Calculated properties

Formula; Symmetry; Functional; Remark; Cell volume per atom [Å³/atom]
monoclinic Sn6In5; C2/m; PET-OMAD-S (machine-learned potential); doubtful: it relaxed to a cell whose proportions differ from the given one's by over 8%; 27.1
Sr2PdAg; Fm-3m; r²SCAN; -; 27.3